{"compound": "ScNbCo4", "space_group": "F-43m, No. 216", "method": "r²SCAN", "local magnetic moment on Sc [μB]": -0.27, "local magnetic moment on Nb [μB]": -0.47, "local magnetic moment on Co [μB]": 1.46}
{"compound": "YFe2", "space_group": "I41/amd, No. 141", "method": "r²SCAN", "local magnetic moment on Y [μB]": -0.53, "local magnetic moment on Fe [μB]": 2.59, "experiment": "YFe2 (cubic, Fd-3m): ordered moment 1.77 μB (for Fe, from net magnetization and neutron Y moment)"}